First-principles data

[r²SCAN+rVV10] platinum tin oxide (PtSnO) (space group P4_2/mmc): ρ_calc = 11.47 g/cc, signed distance to the hull of all other phases (positive above) = 346 meV atom⁻¹, cohesive energy = 5.02 eV/atom, total density of states (TDOS) at EF = 0.22 per eV per atom
[r2SCAN] TbH3 (space group P-3c1): ρ_calc = 6.94 g/cc, signed distance to the hull of all other phases (positive above) = -74 meV atom⁻¹; vs experiment: TbH3 (hexagonal, P-3c1): density 6.81 g/cm³
[r2SCAN] cobalt tin silicide (Co3SnSi) (space group P-6m2): ρ_calc = 7.89 g/cc, signed distance to the hull of all other phases (positive above) = 122 meV atom⁻¹, cohesive energy = 4.49 eV/atom, total density of states (TDOS) at EF = 0.29 per eV per atom
[r²SCAN+rVV10] GaSnTaS5 (space group P-3): ρ_calc = 5.06 g/cc, signed distance to the hull of all other phases (positive above) = 60 meV atom⁻¹, cohesive energy = 4.59 eV/atom, total density of states (TDOS) at EF = 0.17 per eV per atom
[r2SCAN] FeLiO4Si (space group C222_1): ρ_calc = 3.00 g/cc, signed distance to the hull of all other phases (positive above) = 59 meV atom⁻¹, cohesive energy = 5.55 eV/atom
[r2SCAN] L12 CoNi3 (space group Pm-3m): ρ_calc = 9.16 g/cc, signed distance to the hull of all other phases (positive above) = 29 meV atom⁻¹, cohesive energy = 4.66 eV/atom, total density of states (TDOS) at EF = 1.27 per eV per atom
[r²SCAN+U] rock-salt MnO (space group Fm-3m): ρ_calc = 5.38 g/cc; vs experiment: density 5.36 g/cm³ (manganosite, specific gravity of mineral)
[r2SCAN] WNF (space group P21/c): ρ_calc = 9.71 g/cc, signed distance to the hull of all other phases (positive above) = 128 meV atom⁻¹, cohesive energy = 5.86 eV/atom, total density of states (TDOS) at EF = 0.27 per eV per atom
[r²SCAN+rVV10] tungsten sulfide (W2S5) (space group C2/c): ρ_calc = 6.63 g/cc, signed distance to the hull of all other phases (positive above) = 358 meV atom⁻¹, cohesive energy = 5.02 eV/atom, total density of states (TDOS) at EF = 0.37 per eV per atom
[r2SCAN] yttrium magnesium gallium oxide (YMgGaO4) (space group P-1): ρ_calc = 4.79 g/cc, cohesive energy = 5.84 eV/atom
[optB86b-vdW] indium aluminum sulfide (InAlS2) (space group P3m1): ρ_calc = 3.42 g/cc, signed distance to the hull of all other phases (positive above) = 136 meV atom⁻¹
[r²SCAN+U] copper iron rhodium oxide (CuFeRh2O5) (space group P-6m2): ρ_calc = 6.63 g/cc, signed distance to the hull of all other phases (positive above) = 20 meV atom⁻¹